First-principles data

At the PET-MAD-S 1.6 (machine-learned potential) level, Ge4SeTe3 [#6] (at 2 GPa) shows an average volume per atom of 25.5 Å³ per atom. According to EAM (force field), FeCu [#123] has a VRH shear modulus G of 34.11 GPa, an isotropic Young's modulus in the Voigt–Reuss–Hill (VRH) scheme of 93.63 GPa, a c11 of 211.2 GPa, a c12 of 44.68 GPa, a c13 of 110.8 GPa and a c33 of 145.8 GPa. At the PET-OMat-S (machine-learned potential) level, MgCr3VTe8 [#160] (remark: without LO-TO splitting) shows an ω_max(Γ) of 274 cm-1. According to r2SCAN+D3(BJ), C3H20N4O10 [#42] has a distance from O to its farthest first-shell neighbor of 1.289 Å. As measured, Ga2Se3 (Cc) has a band gap of 2.04 eV (β, 77 K, indirect, electroabsorption). At the GGA-PBEsol level, β-digallium triselenide shows a calculated energy band gap of 1.04 eV. According to PET-OMat-S (machine-learned potential), PdCuAuIn [Pmmm] has a bulk elastic modulus of 123 GPa. At the GGA-PBEsol level, RaSrSTe [#8] shows a calculated energy band gap of 1.55 eV. According to GGA-PBEsol, W8Pt [I4/mmm] (at 4 GPa) has a density of states within about 0.2 eV of the Fermi energy of 0.806 states/eV per atom. At the LDA level, Cu2VTe3Se [#8] shows a density of states within about 0.2 eV of the Fermi energy of 0.611 states/eV per atom. At the HSE level, SrCaS2O8 [#148] (ε_[0001] = +0.8%, uniaxial) shows a calculated minimum direct energy gap of 8.043 eV, a hole conductivity effective mass (directional harmonic mean) of 2.800 m0, an E(ε) − E(0) of 0.033 meV atom⁻¹ and a uniaxial stress σ (positive in tension) of 0.378 GPa. At the r²SCAN level, Mg4Au3Ga [#166] shows an average volume per atom of 17.6 Å³ per atom. At the r²SCAN level, MoZn2Cu [#139] shows a density of states within about 0.2 eV of the Fermi energy of 0.505 states/eV per atom, an average vF of 3.871 10⁵ m/s, a spin polarization near EF of -43.02 % and a largest local magnetic moment (spin contribution) of 1.142 Bohr magnetons. According to HSE, HfZrFe4 [#164] has an average volume per atom of 15.5 Å³ per atom. According to HSE12, La4Li4SiGe3 [#5] has a density of states within about 0.4 eV of the Fermi energy of 0.416 states/eV per atom. At the mBEEF level, Mn4GaPb3 [#146] shows a density of states within about 0.2 eV of the Fermi energy of 0.636 states/eV per atom, a spin polarization near EF of -37.42 % and a largest local magnetic moment (spin contribution) of 4.049 Bohr magnetons. According to LMBJ, CsPbH [#11] has a me* of 0.17 m0. At the rev-vdW-DF2 level, monoclinic Ba2BiTaO6 (ε_[100] = +1%, uniaxial) shows an E(ε) − E(0) of 0.827 meV atom⁻¹ and a uniaxial stress σ (positive in tension) of 1.653 GPa. At the LDA level, a sheet of InGa2TeSe2 shows a hole conductivity effective mass (directional harmonic mean) of 0.218 m0. According to HSE, Hg2Zn4SeTe5 [#156] has a calculated energy band gap of 0.58 eV. At the r2SCAN+D3(BJ) level, C4H6N6Se3 [C2/c] shows an average volume per atom of 12.5 Å³ per atom. According to rev-vdW-DF2, TiMo2TaTe8 [Pmm2] has an average volume per atom of 25.9 Å³ per atom. At the GGA-PBEsol level, Zr3Cu4SiGe [#174] shows an enthalpy of formation of -0.56 eV per atom. According to LAK, SiPtGe [#62] (lattice fixed to that of SiCoGe) has a density of states within about 0.4 eV of the Fermi energy of 0.177 states/eV per atom. At the GGA-PBEsol level, RbBiS2 [R-3m] shows a mass density of 5.312 g/cc, an average nearest-neighbor distance of 2.950 Å, a lattice parameter along the a axis of 4.120 Å, a c of 22.88 Å and a mean bond length between the Bi site and its 6 nearest neighbours of 2.840 Å. At the r²SCAN level, Hf4AuCu2Ga [#166] shows an enthalpy of formation of -0.26 eV per atom. According to MS-PBEl, PuIr3B2 [#191] has an average volume per atom of 13.2 Å³ per atom. According to PET-OMat-S (machine-learned potential), Ba2CoHgO4 [#10] has an average volume per atom of 24.1 Å³ per atom. According to LDA, CoAuSn [I4/mmm] (remark: doubtful: it includes the strain energy of another functional's geometry) has an enthalpy of formation of 0.07 eV per atom. According to LDA, Ti4PbSn [#187] has an average volume per atom of 17.5 Å³ per atom. According to HISS, MnGe2 [I4/mmm] (remark: doubtful) has an average volume per atom of 17.5 Å³ per atom. According to HISS, Zr6CSb [#148] has a bulk elastic modulus of 123 GPa. At the LDA level, TiPdGe [#189] (ε_[1-100] = +1%, uniaxial) shows a calculated energy band gap of 0.00 eV.